Simulation summary

DFT-r2SCAN run on Al2NbTi (Cmmm, No. 65) finished: net magnetic moment = 0.0 μB/atom
r²SCAN+U run on BaCuLaO6Ti (P4/mmm, No. 123) finished: largest atomic moment = 0.58 μB, magnetisation = 0.00 T, size of the spin polarisation at Fermi level = 0.00 %, lead of parallel spins over the best other order = -30 meV per magnetic atom
DFT-r2SCAN run on Sc4Mg11Si (P21/m) finished: bulk modulus = 45 GPa
DFT-r2SCAN run on BaPtSb (P213, No. 198) finished: volume = 30 Å³/atom